Calculated properties

When Sr2CuAgP2 (P-6m2) is calculated with PET-OMat-S (machine-learned potential), the V/N is 22 Å3/atom.

We ran HSEsol on VGeSb (I4mm) (remark: without LO-TO splitting) and found that its top zone-centre optical mode is 260 1/cm.